Simulation summary

NaFeTiS3 (space group P21/m); DFT (r2SCAN); electric field gradient V_zz at Na 0.61 ×10²¹ V/m²; asymmetry parameter of the electric field gradient at Na 0.36; magnitude of e²qQ/h at the Na site 1.52 MHz; highest NQR transition frequency for Na 0.779 MHz; electric field gradient V_zz at Fe -8.37 ×10²¹ V/m²; asymmetry parameter of the electric field gradient at Fe 0.37
PtBaO₂ (space group Cmcm); DFT (r2SCAN); electric field gradient V_zz at Ba -22.8 ×10²¹ V/m²; asymmetry parameter of the electric field gradient at Ba 0.87; magnitude of e²qQ/h at the Ba site 130 MHz; highest NQR transition frequency for Ba 72.8 MHz; electric field gradient V_zz at O -12.3 ×10²¹ V/m²; asymmetry parameter of the electric field gradient at O 0.17
BaZnOSe (space group P3m1); DFT (r2SCAN); electric field gradient V_zz at Se -14.6 ×10²¹ V/m²; asymmetry parameter of the electric field gradient at Se 0.00
LaNi3Cu9 (space group C2/m); DFT (r2SCAN); electric field gradient V_zz at La -1.89 ×10²¹ V/m²; asymmetry parameter of the electric field gradient at La 0.29; magnitude of e²qQ/h at the La site 9.40 MHz; highest NQR transition frequency for La 2.00 MHz